DFT (LDA) predicts that Hf₀.₅Zr₀.₅O₂ (polar orthorhombic Pca2₁) doped with Sr on 3.12% of the cation sublattice and charge-balanced by vacancies on 1.56% of O sites ((111) film, +3% biaxial strain, one Zr₁₆Hf₁₅SrO₆₃ SQS) (remark: not checked against measurements) has a unit-cell edge length a of 5.260 Å, a lattice parameter b of 5.070 Å and a unit-cell dimension along the c axis of 5.084 Å. r2SCAN molecular dynamics predicts that the recoil ejection of SiF from the surface of Si0.5Ge0.5(100)-(2×1), with one H on each dimer atom, then modified (H replaced by F: 1.6 per nm²) (SiF launched as a whole with 7.469 eV along the outward normal, its Si having 3 bonds to surface Ge and lying 1.53 Å below the outermost atom, 1.22 nm² surface cell, T = 0 K, single trajectory) has a pull-back force on SiF at 10.3 fs of 3.42 eV/Å, a pull-back force on SiF at 20.8 fs of 4.24 eV/Å, a pull-back force on SiF at 32.8 fs of 2.07 eV/Å, a pull-back force on SiF at 49.3 fs of 0.95 eV/Å, a pull-back force on SiF at 65.8 fs of 1.10 eV/Å and a pull-back force on SiF at 86.8 fs of 0.92 eV/Å. r2SCAN+rVV10 predicts that a shorted metal-ferroelectric-metal structure of Pca2_1 HfO₂(001) with Au(111) as top and bottom electrodes (8 cation layers thick, fcc Au strained to match the film, abrupt interfaces, single domain, polarization referenced to cubic fluorite) (remark: this method missed its lab check; an electrode reconstructed; includes any change in the interface's bonding) has a ΔΦB for electrons (P away from electrode − P toward electrode) of -0.03 eV, a switching-induced shift of the electron injection barrier, extrapolated to a thick film (P away from minus toward the electrode) of -0.03 eV and an effective screening length λ_eff of -0.002 Å. r2SCAN+rVV10 on rev-vdW-DF2 geometries gives an ordered monolayer of the phosphonic acid C12H27O3P (R-PO(OH)2 → RPO3* + H2, R = dodecyl) on bare Mo(110) (remark: not checked against measurements; a small difference, which magnifies errors) a ΔE per added molecule (3.58 → 4.09 molecules/nm², ΔE < 0 favorable) of -3.4 eV and a ΔE per added molecule (4.09 → 4.77 molecules/nm², ΔE < 0 favorable) of -4.2 eV.